Computed values

We ran r2SCAN on Zr2Sc3N4 (#12) and found that its unscreened Drude plasma frequency ħω_p is 2.94 eV, its smallest principal value of unscreened ħω_p is 2.83 eV, its lowest plasmon excitation energy is 13.41 eV, its localised surface plasmon Q factor (−ε_1/ε_2) for 633 nm light is 0.01, its fraction of incident sunlight absorbed by an opaque specimen is 51 % and its daylight transmission at 10 nm thickness is 37 %.